wurtzite AlN (#186), S substituting for N paired with Ti substituting for Al, charge 0, spin 1, about C3v symmetry, nucleus: Al with 4 N at 1.86 to 1.94 Å, 2.72 Å from the atom with the most spin, mean of 3 alike by DD-PBE0 on HSE06 geometries → ²⁷Al nuclear quadrupole coupling constant (NQCC) 2.76 MHz, N↑ − N↓ in the atom's Voronoi cell 0.029 electrons
α-Al₂O₃ (#167), Zr substituting for Al paired with an interstitial H atom, charge -1, spin 1/2, about C1 symmetry, nucleus: Al with 6 O at 1.83 to 1.98 Å, 3.66 Å from the atom with the most spin by HSE06 → ²⁷Al nuclear quadrupole coupling constant (NQCC) -3.17 MHz, EFG asymmetry parameter η 0.85, N↑ − N↓ in the atom's Voronoi cell 0.002 electrons, s-projected spin magnetization within the atom's PAW sphere 0.001 electrons, spin-up minus spin-down p occupation in the atom's PAW sphere 0.001 electrons